| Compound | Space group | Case | Functional | Remark | Result |
|---|---|---|---|---|---|
| amorphous InZnO_x (In/Zn = 2/1) | - | O atom (bonded to 4 Zn; 3.18 Å from the defect) at an O vacancy (charge 0; the missing O was bonded to 3 In and 1 Zn; nearest metals Zn at 1.8 Å, In at 1.8 Å, In at 2.5 Å, In at 2.7 Å and Zn at 3.8 Å) | DFT (r2SCAN) | not checked against measurements; a learned potential made the glass; with the core hole its sign may differ | O 1s XPS binding energy shift (initial-state approximation) referenced to the mean of all O sites in the defect-free film 0.30 eV; initial-state oxygen 1s core-electron binding energy minus that of the same atom without the defect -0.11 eV |
| clean (111)-oriented platinum surface | - | one impact of a neutral 4 eV Xe atom, impact at 45° to the surface normal on a slab at 0 K, incoming line at perpendicular distances of 0.89 and 1.11 Å from two uppermost Pt atoms, depth positive below the highest host atom and negative above | r2SCAN molecular dynamics | one trajectory, not a mean | net potential-energy increase ΔEp after 1.3 fs -0.06 eV; net potential-energy increase ΔEp after 27.2 fs -0.10 eV; net potential-energy increase ΔEp after 53.6 fs -0.12 eV; net potential-energy increase ΔEp after 80.1 fs -0.03 eV; net potential-energy increase ΔEp after 107.2 fs 0.35 eV; net potential-energy increase ΔEp after 136.4 fs 1.44 eV |
| zincblende gallium arsenide | F-43m | Mo_{i} center, total magnetic moment 1 μB for q = +1 and 0 μB for q = 0 | DD-r2SCAN | such values missed their lab check | vertical photoluminescence energy for electron capture at charge +1 0.34 eV; vertical optical ionization energy, electron to the conduction band, initial charge state 0 0.67 eV; vertical emission energy for radiative hole capture at charge state 0 0.68 eV; E_abs for hole photoemission to the valence band from q = +1 (vertical) 1.01 eV |
| monolayer of WS2 | - | one impact of a neutral 5 eV Cl atom, incident along the normal, on a line that passes 0.49 Å from S at the top and 1.42 Å from W 1.6 Å below the top, slab at 0 K, depths below the host's highest atom, negative above it | r2SCAN molecular dynamics | one trajectory, not a mean | kinetic energy of the substrate at t = 95.9 fs 1.79 eV; kinetic energy of the substrate at t = 115 fs 0.94 eV; kinetic energy of the substrate at t = 135.1 fs 1.17 eV; kinetic energy of the substrate at t = 177 fs 1.82 eV; kinetic energy of the substrate at t = 387.5 fs 1.37 eV |